compound  symmetry  system  method  remark  substitution energy E$_{sub}$ [eV]
CaTi$_2$O$_4$  Cmcm, No. 63  Sn dopant on a Ti site, 1 in 12  LDA  doubtful: it includes the strain energy of another functional's geometry  6.03
Co$_3$Si  P6$_3$/mmc, No. 194  Re dopant on a Si site, 1 in 6  r²SCAN  -  1.34
InGa$_7$N$_8$  Pm, No. 6  Al dopant on a Ga site (site 2 of 7), 1 in 14  r²SCAN  -  -1.89
CdSiP$_2$ chalcopyrite  -  N dopant on a P site, 1 in 16  HSE06  doubtful: it includes the strain energy of another functional's geometry  0.34
NbGaF$_6$  P312, No. 149  W dopant on a Nb site, 1 in 6  HSE06  doubtful: it includes the strain energy of another functional's geometry  4.29
Pt$_5$NiAs  Pmmm, No. 47  Sb dopant on an As site, 1 in 4  optPBE-vdW  doubtful: it includes the strain energy of another functional's geometry  -0.11
Nb$_5$Se$_4$  I4/m, No. 87  Al dopant on a Nb site (7-fold site), 1 in 15  MACE-MPA-0 (machine-learned potential)  -  1.05
CaMgNi$_2$In$_4$  Amm2, No. 38  Ba dopant on a Ca site, 1 in 4  BEEF-vdW  doubtful: it includes the strain energy of another functional's geometry  0.42
spinel Mg$_2$GeO$_4$  -  Pb dopant on a Mg site, 1 in 16  GGA-PBEsol  -  6.03
Bi2Sn3As6  Cm  V substituting for Sn (site 3 of 3), 1 in 9  PET-OMat-S (machine-learned potential)  -  0.74
Zr3O  P6322  Br substituting for O, 1 in 6  vdW-DF2  -  6.44
hexagonal CsAlF4  P-62m  Ga substituting for Al, 1 in 6  GGA-PBEsol  -  3.67
SrZnGa  P6$_3$/mmc, No. 194  Cd dopant on a Zn site, 1 in 8  GGA-PBEsol  -  -0.05
tetragonal AgGaS$_2$  -  C dopant on a Ga site, 1 in 8  GGA-PBEsol  -  5.50
La$_4$RuZn$_2$  C2/m, No. 12  Pd dopant on a Ru site, 1 in 4  HSE06  doubtful: it includes the strain energy of another functional's geometry  -0.57
BaCoSe$_2$O$_8$  R-3, No. 148  S dopant on an O site (4-fold site), 1 in 24  HSE06  -  2.40